Simulation summary

LDA run on InBiSb2Te6 [#160], at 0.5 GPa finished: density of states at the Fermi level = 0.030 states/eV per atom